Computed values

Q: What does rev-vdW-DF2 give for gaseous Al(C2H6Te)Br3 (C2H6Te has SMILES C[Te]C) (from the crystal with space group Pbcm, 4 formula units per primitive cell)?
A: The permanent dipole moment is 6.47 D, the lowest harmonic vibrational frequency is 23 1/cm, the ⟨Al–Br⟩ is 2.291 angstrom and the ⟨Al–Te⟩ is 2.735 angstrom.

Q: What does ωB97X-D3(BJ) give for gaseous Mo(SiHCl2)Cl4?
A: The total dipole moment is 2.01 D.

Q: What does scalar-relativistic r2SCAN give for an isolated neutral Ga–I atom pair (lowest electronic state found, positive if the I end is positive)?
A: The dipole moment at a separation of 1.3 Å is 3.19 D, the dipole moment at a separation of 1.4 Å is 3.20 D, the dipole moment at a separation of 1.5 Å is 3.11 D, the dipole moment at a separation of 1.6 Å is 2.94 D, the dipole moment at a separation of 1.8 Å is 2.29 D and the dipole moment at a separation of 2 Å is 1.31 D.

Q: What does PBE0-D3(BJ) give for gaseous [Ga(iPr)3]2?
A: The dipole moment μ is 0.05 D, the energy of the highest-lying occupied molecular orbital is -6.43 eV, the calculated frontier orbital energy gap is 5.75 eV, the zero-point correction is 1464.3 kJ/mol, the S⦵(298 K) is 854 J/(mol K) and the harmonic frequency of the strongest IR band is 3011 1/cm.

Q: What does PBE0-D3(BJ) give for gaseous InH2(OMe)?
A: The dipole moment μ is 1.66 D, the energy of the highest-lying occupied molecular orbital is -7.33 eV, the calculated frontier orbital energy gap is 5.77 eV, the zero-point correction is 138.8 kJ/mol, the S⦵(298 K) is 317 J/(mol K) and the harmonic frequency of the strongest IR band is 516 1/cm.

Q: What does scalar-relativistic r2SCAN give for an isolated neutral Rh–Lu atom pair (lowest electronic state found, positive if the Lu end is positive)?
A: The dipole moment at a separation of 0.35 Å is -0.38 D, the dipole moment at a separation of 0.4 Å is 2.27 D, the dipole moment at a separation of 0.45 Å is -1.99 D, the dipole moment at a separation of 0.5 Å is -0.23 D, the dipole moment at a separation of 0.6 Å is 1.56 D and the dipole moment at a separation of 0.7 Å is 4.21 D.

Task: estimate the PBE0-D3(BJ) result for gaseous SiH2(PMe3).
Answer: dipole moment μ 5.33 D, energy of the highest-lying occupied molecular orbital -5.42 eV, calculated frontier orbital energy gap 4.93 eV, zero-point correction 339.1 kJ/mol, S⦵(298 K) 381 J/(mol K) and harmonic frequency of the strongest IR band 1998 1/cm

Task: estimate the PBE0-D3(BJ) result for gaseous ReBr6 (remark: spin-orbit coupling is treated only roughly).
Answer: dipole moment μ 0.00 D, energy of the highest-lying occupied molecular orbital -7.90 eV, calculated frontier orbital energy gap 1.95 eV, zero-point correction 13.2 kJ/mol, S⦵(298 K) 489 J/(mol K) and harmonic frequency of the strongest IR band 247 1/cm

Q: What does PBE0-D3(BJ) give for gaseous Ca(iPr-amd)2 (iPr-amd: N,N'-diisopropylacetamidinato)?
A: The dipole moment μ is 0.03 D, the energy of the highest-lying occupied molecular orbital is -5.31 eV, the calculated frontier orbital energy gap is 4.92 eV, the zero-point correction is 1278.3 kJ/mol, the S⦵(298 K) is 764 J/(mol K) and the harmonic frequency of the strongest IR band is 1557 1/cm.

Task: estimate the ωB97M-V without VV10//ωB97X-D3(BJ) result for gaseous TeH(SMe) (name: hydrido(methanethiolato)tellurium).
Answer: permanent dipole moment 1.42 D

Q: What does scalar-relativistic r2SCAN give for an isolated neutral O–Cd atom pair (lowest electronic state found, positive if the Cd end is positive)?
A: The dipole moment at a separation of 0.5 Å is -0.73 D, the dipole moment at a separation of 0.6 Å is -1.37 D, the dipole moment at a separation of 0.7 Å is -1.88 D, the dipole moment at a separation of 0.8 Å is -1.97 D, the dipole moment at a separation of 0.9 Å is -1.61 D and the dipole moment at a separation of 1 Å is -0.86 D.

Task: estimate the scalar-relativistic r2SCAN result for an isolated neutral B–Al atom pair (lowest electronic state found, positive if the Al end is positive).
Answer: dipole moment at a separation of 0.07 Å -0.76 D, dipole moment at a separation of 0.1 Å -1.20 D, dipole moment at a separation of 0.125 Å -1.45 D, dipole moment at a separation of 0.15 Å -1.60 D, dipole moment at a separation of 0.2 Å -1.53 D and dipole moment at a separation of 0.25 Å -0.60 D